Relaxed structures from a DFT study of P on Si's site at the Si core of the 90° Shockley partial in SiC (F-43m)

They can include metastable forms and reference structures, such as a clean host or a free molecule. Learned potentials proposed many of the starting structures, and made any amorphous part.

The defect in the dipole's cell (C288PSi287, charge -1), relaxed in r2SCAN:
576
Lattice="15.0888 -15.1411 0.0158 16.9147 15.1411 -0.0209 0 0 12.3218" pbc="T T T"
Si 13.832 -9.776 0.008
C 8.441 -7.882 0.017
C 13.819 -7.884 0.006
Si 15.603 -7.251 0.006
C 15.641 -5.365 0.007
C 20.924 -5.381 0.006
Si 22.696 -4.784 0.023
Si 6.605 -4.698 0.012
Si 12.091 -4.715 0.003
Si 17.426 -4.73 0.004
C 22.75 -2.9 0.024
C 27.845 -2.918 0.006
C 6.534 -2.794 0.006
C 12.195 -2.826 0.002
C 17.534 -2.844 0.003
Si 2.877 -2.199 0.011
Si 14.035 -2.2 0.004
C 2.625 -0.308 0.028
C 14.295 -0.315 0.006
Si 0.811 0.323 0.001
Si 6.039 0.375 0.012
C 16.282 2.213 0
C 27.266 2.157 0.004
C 11.073 2.336 -0.006
Si 18.082 2.843 -0.004
Si 29.04 2.831 -0.008
Si 12.833 2.894 0.002
C 18.157 4.737 0.001
C 23.548 4.683 0.028
C 12.868 4.761 0.006
Si 25.349 5.331 0.004
Si 14.634 5.374 0.003
Si 19.952 5.355 0.005
C 9.339 7.238 -0.003
C 14.637 7.254 0.006
C 19.969 7.257 0.002
Si 11.105 7.849 0.02
Si 16.403 7.886 0
Si 21.759 7.888 0.007
C 11.081 9.712 0.047
C 16.365 9.775 -0.005
C 21.735 9.795 -0.004
Si 12.827 10.353 0.005
Si 18.129 10.408 -0.008
C 18.033 12.3 -0.016
Si 14.47 12.907 -0.019
Si 10.926 0.486 0.139
Si 23.538 2.757 0.065
Si 24.519 -2.323 0.171
C 25.056 -0.499 0.606
Si 8.83 0.505 1.157
C 26.591 -0.495 1.316
C 9.406 -2.73 1.446
C 13.051 -12.935 1.545
Si 14.811 -12.293 1.548
C 14.736 -10.406 1.547
C 20.03 -10.366 1.529
Si 16.502 -9.767 1.547
C 11.127 -7.887 1.547
C 16.488 -7.885 1.545
C 21.776 -7.885 1.535
Si 12.926 -7.252 1.549
Si 18.257 -7.246 1.543
C 12.963 -5.354 1.549
C 18.288 -5.368 1.544
C 7.549 -5.298 1.548
Si 9.367 -4.665 1.51
Si 14.769 -4.728 1.546
Si 20.061 -4.749 1.546
C 20.146 -2.868 1.54
Si 11.342 -2.152 1.526
Si 16.692 -2.202 1.543
C 22.17 -0.381 1.491
C 16.936 -0.317 1.529
Si 18.758 0.313 1.499
Si 30.173 0.313 1.509
C 3.26 2.229 1.531
C 13.651 2.219 1.543
C 18.962 2.202 1.53
C 8.45 2.313 1.46
Si 15.432 2.849 1.542
Si 20.792 2.806 1.534
Si 4.977 2.91 1.52
Si 10.208 2.945 1.526
C 15.499 4.738 1.543
C 20.848 4.712 1.543
C 26.242 4.666 1.538
C 10.221 4.792 1.538
Si 6.697 5.402 1.506
Si 11.995 5.378 1.546
Si 17.279 5.367 1.542
C 17.293 7.261 1.541
C 22.667 7.253 1.549
Si 13.751 7.871 1.548
Si 19.074 7.89 1.54
C 13.715 9.749 1.548
C 19.043 9.79 1.535
Si 15.464 10.394 1.536
Si 20.823 10.429 1.535
C 15.372 12.281 1.522
Si 17.11 12.93 1.522
C 16.891 14.822 1.515
Si 11.127 -9.802 1.55
Si 23.546 -7.293 1.55
Si 7.543 -7.234 1.558
C 23.541 -5.447 1.559
Si 25.29 -4.839 1.625
C 3.829 -2.811 1.554
C 14.877 -2.839 1.55
Si 21.918 -2.269 1.554
Si 26.963 -2.33 1.554
Si 5.616 -2.149 1.57
C 5.356 -0.258 1.607
C 11.761 -0.298 1.593
Si 3.484 0.346 1.561
Si 13.509 0.327 1.564
Si 26.264 2.729 1.552
Si 22.653 5.329 1.568
C 11.99 7.241 1.557
C 25.262 -2.996 1.715
C 24.381 2.108 1.656
Si 23.915 0.234 1.869
C 9.089 -0.281 2.881
Si 8.598 -2.113 3.021
C 29.281 -0.337 3.009
Si 21.335 0.271 3.02
Si 27.4 0.265 2.962
Si 7.58 2.948 3.013
C 7.581 4.8 3.039
C 15.715 -12.926 3.087
Si 17.462 -12.283 3.091
C 12.048 -10.422 3.088
C 17.394 -10.402 3.085
Si 13.83 -9.779 3.087
Si 19.147 -9.755 3.081
C 8.441 -7.884 3.096
C 13.82 -7.888 3.086
C 19.129 -7.887 3.082
Si 15.603 -7.253 3.085
Si 20.892 -7.271 3.079
Si 10.235 -7.229 3.084
C 15.641 -5.367 3.086
C 20.901 -5.416 3.085
C 10.255 -5.302 3.071
Si 22.665 -4.844 3.092
Si 12.079 -4.705 3.088
Si 17.426 -4.731 3.084
Si 6.653 -4.643 3.095
C 22.674 -3.019 3.09
C 27.849 -2.904 3.101
C 12.161 -2.806 3.098
C 17.532 -2.848 3.082
C 6.645 -2.673 3.093
Si 2.87 -2.2 3.088
Si 14.026 -2.192 3.093
Si 19.319 -2.221 3.078
C 2.63 -0.307 3.083
C 14.298 -0.312 3.115
C 19.544 -0.333 3.058
Si 0.824 0.324 3.067
Si 10.873 0.348 3.091
Si 16.105 0.32 3.089
C 11.017 2.238 3.06
C 16.287 2.212 3.08
C 21.658 2.159 3.097
C 27.241 2.163 3.064
C 5.824 2.351 3.066
Si 18.088 2.841 3.075
Si 29.029 2.821 3.059
Si 12.797 2.852 3.078
C 12.85 4.735 3.084
C 18.161 4.737 3.079
C 23.546 4.683 3.128
Si 25.349 5.328 3.085
Si 9.346 5.399 3.074
Si 14.625 5.362 3.083
Si 19.958 5.357 3.083
C 14.631 7.245 3.085
C 9.339 7.251 3.083
C 19.978 7.266 3.08
Si 11.109 7.846 3.103
Si 16.4 7.881 3.08
Si 21.771 7.902 3.085
C 11.091 9.698 3.129
C 16.362 9.771 3.076
C 21.763 9.829 3.075
Si 12.827 10.357 3.094
Si 18.126 10.405 3.073
C 18.028 12.297 3.063
Si 14.465 12.916 3.055
Si 6.02 0.501 3.217
Si 23.528 2.759 3.185
Si 24.353 -2.347 3.268
C 23.845 -0.515 3.731
Si 8.112 0.511 4.245
C 22.304 -0.501 4.405
C 26.734 -0.381 4.547
C 8.441 2.321 4.545
C 13.037 -12.939 4.621
Si 14.806 -12.298 4.626
C 14.733 -10.41 4.628
C 20.03 -10.363 4.629
Si 11.145 -9.778 4.63
Si 16.5 -9.771 4.626
C 11.136 -7.872 4.624
C 16.486 -7.888 4.626
C 21.777 -7.88 4.62
Si 18.254 -7.251 4.623
Si 23.547 -7.282 4.637
Si 7.543 -7.234 4.638
Si 12.931 -7.246 4.624
C 12.967 -5.353 4.623
C 18.283 -5.376 4.625
C 23.543 -5.429 4.645
C 7.549 -5.302 4.633
Si 20.055 -4.763 4.623
Si 9.363 -4.665 4.622
Si 14.771 -4.728 4.627
C 20.132 -2.892 4.622
C 3.809 -2.831 4.623
C 14.882 -2.843 4.627
C 9.399 -2.735 4.62
Si 21.901 -2.326 4.612
Si 26.958 -2.273 4.631
Si 16.694 -2.203 4.622
Si 5.577 -2.149 4.628
C 16.937 -0.318 4.625
Si 3.421 0.336 4.644
Si 13.44 0.339 4.648
Si 18.738 0.316 4.606
Si 30.153 0.31 4.569
C 3.254 2.229 4.62
C 13.638 2.221 4.622
C 18.95 2.207 4.618
Si 15.428 2.845 4.619
Si 20.773 2.82 4.622
Si 26.334 2.808 4.636
Si 4.977 2.913 4.617
Si 10.201 2.9 4.598
C 15.496 4.735 4.622
C 20.841 4.722 4.627
C 26.277 4.712 4.621
C 10.218 4.766 4.609
Si 22.646 5.34 4.648
Si 6.698 5.404 4.591
Si 11.989 5.368 4.627
Si 17.278 5.364 4.619
C 11.989 7.235 4.639
C 17.291 7.257 4.62
C 22.664 7.26 4.63
Si 13.751 7.865 4.627
Si 19.072 7.885 4.62
C 13.717 9.741 4.627
C 19.039 9.781 4.613
Si 15.464 10.395 4.615
Si 20.817 10.419 4.613
C 15.371 12.286 4.601
Si 17.111 12.931 4.6
C 16.894 14.824 4.582
Si 25.299 -4.826 4.684
C 25.277 -2.975 4.74
Si 11.295 -2.156 4.655
C 5.165 -0.283 4.68
C 11.565 -0.269 4.699
C 24.555 2.142 4.741
Si 24.985 0.26 4.953
C 7.828 -0.279 5.959
Si 8.325 -2.135 6.094
C 19.634 -0.337 6.104
C 29.362 -0.34 6.124
Si 21.508 0.261 6.05
Si 27.565 0.264 6.08
C 21.689 2.16 6.138
C 5.876 2.257 6.141
Si 7.589 2.939 6.093
C 7.58 4.791 6.125
Si 9.348 5.389 6.146
C 18.033 12.3 6.145
Si 14.47 12.907 6.142
C 15.709 -12.927 6.169
Si 17.456 -12.282 6.169
C 12.052 -10.415 6.17
C 17.394 -10.397 6.167
Si 13.832 -9.776 6.169
Si 19.146 -9.74 6.161
C 8.441 -7.881 6.178
C 13.819 -7.883 6.167
C 19.135 -7.87 6.164
Si 15.604 -7.251 6.167
Si 20.903 -7.251 6.161
Si 10.237 -7.238 6.166
C 15.641 -5.365 6.167
C 20.925 -5.381 6.167
C 10.267 -5.322 6.155
Si 22.696 -4.784 6.183
Si 6.603 -4.698 6.172
Si 12.09 -4.713 6.164
Si 17.426 -4.731 6.165
C 22.751 -2.9 6.185
C 27.846 -2.918 6.167
C 6.529 -2.801 6.168
C 12.191 -2.824 6.164
C 17.534 -2.845 6.163
Si 2.877 -2.198 6.17
Si 14.031 -2.2 6.166
Si 19.33 -2.217 6.154
C 2.623 -0.308 6.193
C 14.286 -0.315 6.169
Si 0.811 0.323 6.164
Si 16.092 0.324 6.155
Si 6.056 0.364 6.169
C 16.28 2.213 6.161
C 27.266 2.158 6.165
C 11.07 2.338 6.156
Si 18.081 2.842 6.157
Si 23.538 2.757 6.225
Si 29.04 2.832 6.153
Si 12.83 2.894 6.162
C 18.156 4.736 6.162
C 23.548 4.684 6.189
C 12.868 4.761 6.167
Si 25.349 5.332 6.165
Si 14.634 5.374 6.164
Si 19.951 5.354 6.166
C 9.34 7.242 6.158
C 14.638 7.254 6.167
C 19.969 7.256 6.163
Si 11.106 7.851 6.18
Si 16.403 7.886 6.161
Si 21.758 7.887 6.167
C 11.082 9.714 6.208
C 16.365 9.775 6.156
C 21.733 9.792 6.157
Si 12.828 10.354 6.166
Si 18.129 10.408 6.153
Si 24.519 -2.323 6.332
Si 10.914 0.49 6.307
C 25.056 -0.499 6.767
Si 8.809 0.516 7.321
C 26.591 -0.495 7.476
C 9.405 -2.713 7.622
C 8.449 2.326 7.621
C 13.051 -12.935 7.706
Si 14.811 -12.293 7.709
C 14.736 -10.406 7.708
C 20.033 -10.37 7.693
Si 11.127 -9.802 7.711
Si 16.501 -9.767 7.707
C 11.127 -7.887 7.707
C 16.488 -7.885 7.706
C 21.775 -7.883 7.699
Si 12.926 -7.252 7.709
Si 23.546 -7.292 7.711
Si 7.544 -7.233 7.719
Si 18.257 -7.246 7.704
C 12.963 -5.354 7.709
C 18.288 -5.368 7.705
C 23.541 -5.446 7.721
C 7.55 -5.296 7.709
Si 9.366 -4.658 7.676
Si 14.769 -4.728 7.706
Si 20.061 -4.749 7.707
C 20.146 -2.868 7.701
C 3.829 -2.81 7.715
C 14.877 -2.839 7.71
Si 21.918 -2.269 7.715
Si 26.964 -2.33 7.715
Si 5.615 -2.153 7.728
Si 11.341 -2.155 7.691
Si 16.692 -2.203 7.703
C 22.17 -0.381 7.651
C 16.936 -0.317 7.688
Si 3.479 0.348 7.724
Si 13.503 0.326 7.729
Si 18.758 0.313 7.659
Si 30.172 0.313 7.67
C 3.264 2.23 7.694
C 13.649 2.219 7.705
C 18.962 2.202 7.69
Si 26.264 2.729 7.713
Si 15.431 2.848 7.703
Si 20.792 2.806 7.695
Si 4.984 2.905 7.67
Si 10.208 2.949 7.683
C 15.498 4.737 7.705
C 20.848 4.712 7.704
C 26.242 4.666 7.699
C 10.222 4.795 7.699
Si 22.653 5.329 7.729
Si 6.697 5.405 7.664
Si 11.996 5.38 7.705
Si 17.279 5.367 7.703
C 11.99 7.242 7.718
C 17.293 7.261 7.702
C 22.667 7.254 7.71
Si 13.751 7.871 7.708
Si 19.073 7.89 7.701
C 13.715 9.749 7.709
C 19.043 9.789 7.696
Si 15.464 10.394 7.697
Si 20.823 10.428 7.695
C 15.372 12.281 7.684
Si 17.11 12.93 7.683
C 16.889 14.822 7.677
Si 25.29 -4.838 7.786
C 5.363 -0.257 7.78
C 11.745 -0.301 7.763
C 24.381 2.108 7.817
C 25.262 -2.995 7.876
Si 23.916 0.234 8.029
C 9.05 -0.243 9.106
Si 27.399 0.265 9.123
C 15.715 -12.926 9.248
C 12.048 -10.422 9.248
C 17.394 -10.401 9.246
Si 13.83 -9.779 9.247
Si 19.145 -9.755 9.24
C 13.82 -7.888 9.247
C 19.129 -7.887 9.243
Si 15.603 -7.253 9.246
Si 20.892 -7.27 9.241
Si 10.236 -7.231 9.245
C 15.641 -5.367 9.246
C 20.901 -5.416 9.247
C 10.257 -5.304 9.233
Si 12.081 -4.707 9.249
Si 17.426 -4.73 9.245
C 17.532 -2.848 9.242
Si 2.869 -2.2 9.248
Si 19.319 -2.22 9.239
Si 8.582 -2.12 9.194
C 2.627 -0.306 9.246
C 19.545 -0.333 9.218
C 29.279 -0.337 9.17
Si 0.821 0.324 9.229
Si 16.107 0.32 9.249
Si 21.335 0.271 9.18
C 11.016 2.24 9.221
C 16.288 2.212 9.241
C 27.241 2.163 9.225
C 5.835 2.342 9.23
Si 18.088 2.841 9.235
Si 29.028 2.821 9.22
Si 12.801 2.854 9.239
Si 7.579 2.961 9.151
C 12.849 4.734 9.246
C 18.162 4.737 9.24
C 7.582 4.801 9.205
Si 25.349 5.328 9.246
Si 9.348 5.399 9.233
Si 14.625 5.362 9.244
Si 19.958 5.357 9.243
C 9.338 7.25 9.244
C 14.631 7.245 9.246
C 19.978 7.266 9.241
Si 16.399 7.881 9.242
Si 21.771 7.901 9.245
C 16.362 9.771 9.237
C 21.763 9.828 9.236
Si 18.126 10.405 9.234
C 18.028 12.297 9.224
Si 14.464 12.916 9.216
Si 17.461 -12.281 9.251
C 8.441 -7.884 9.257
Si 22.665 -4.843 9.254
Si 6.653 -4.648 9.256
C 22.673 -3.019 9.251
C 27.848 -2.904 9.262
C 12.165 -2.809 9.259
C 6.642 -2.674 9.256
Si 14.029 -2.193 9.254
C 14.301 -0.313 9.275
Si 10.881 0.358 9.265
C 21.658 2.159 9.257
Si 23.528 2.759 9.346
C 23.546 4.683 9.289
Si 11.109 7.846 9.263
C 11.09 9.698 9.291
Si 12.827 10.356 9.255
Si 24.353 -2.347 9.429
Si 5.989 0.509 9.38
C 23.845 -0.515 9.892
P 8.081 0.53 10.408
C 22.304 -0.501 10.566
C 26.734 -0.382 10.708
Si 30.151 0.31 10.73
C 8.428 2.276 10.694
C 16.892 14.824 10.743
C 13.037 -12.939 10.781
Si 14.805 -12.298 10.787
C 14.732 -10.41 10.788
C 20.029 -10.363 10.788
Si 11.145 -9.78 10.79
Si 16.499 -9.77 10.787
C 11.137 -7.874 10.784
C 16.485 -7.887 10.787
C 21.777 -7.881 10.782
Si 23.546 -7.282 10.799
Si 7.543 -7.235 10.799
Si 12.931 -7.247 10.785
Si 18.253 -7.25 10.784
C 12.968 -5.354 10.784
C 18.283 -5.375 10.786
C 23.542 -5.429 10.806
C 7.55 -5.302 10.795
Si 20.055 -4.762 10.784
Si 25.299 -4.827 10.845
Si 9.366 -4.672 10.782
Si 14.772 -4.729 10.788
C 20.132 -2.891 10.783
C 3.81 -2.83 10.784
C 14.884 -2.844 10.787
C 9.404 -2.737 10.776
Si 21.9 -2.326 10.773
Si 26.958 -2.273 10.792
Si 5.577 -2.155 10.789
Si 11.305 -2.158 10.815
Si 16.695 -2.202 10.783
C 5.178 -0.281 10.833
C 16.94 -0.318 10.784
Si 3.417 0.338 10.802
Si 13.45 0.338 10.808
Si 18.74 0.317 10.766
C 3.256 2.23 10.779
C 13.641 2.221 10.783
C 18.951 2.207 10.779
Si 15.431 2.846 10.78
Si 20.773 2.821 10.782
Si 26.334 2.808 10.797
Si 4.975 2.918 10.782
Si 10.213 2.89 10.762
C 15.497 4.736 10.783
C 20.841 4.722 10.788
C 26.277 4.711 10.782
C 10.208 4.753 10.77
Si 22.646 5.34 10.809
Si 6.696 5.404 10.754
Si 11.988 5.363 10.788
Si 17.279 5.364 10.78
C 11.985 7.23 10.8
C 17.292 7.258 10.781
C 22.664 7.26 10.791
Si 13.749 7.863 10.788
Si 19.072 7.885 10.781
C 13.716 9.739 10.788
C 19.039 9.782 10.774
Si 15.463 10.394 10.776
Si 20.817 10.418 10.775
C 15.37 12.286 10.762
Si 17.11 12.931 10.761
C 25.277 -2.976 10.901
C 11.578 -0.272 10.857
C 24.554 2.141 10.902
Si 24.985 0.26 11.115
C 7.835 -0.256 12.055
Si 8.335 -2.151 12.244
Si 21.508 0.261 12.211
Si 27.565 0.264 12.241
C 15.709 -12.927 12.329
Si 17.455 -12.281 12.332
C 12.052 -10.415 12.331
C 17.393 -10.397 12.327
Si 19.144 -9.738 12.323
C 19.135 -7.869 12.324
Si 20.903 -7.251 12.323
Si 10.238 -7.242 12.325
C 10.27 -5.329 12.313
Si 19.33 -2.217 12.315
C 19.634 -0.337 12.265
C 29.361 -0.34 12.285
Si 16.097 0.324 12.315
C 21.689 2.16 12.299
C 5.868 2.26 12.304
Si 7.58 2.931 12.272
C 7.581 4.78 12.281
Si 9.347 5.385 12.31
